DFT results

* Ti2Ru (Cmcm): r2SCAN energy of formation -0.6 eV per atom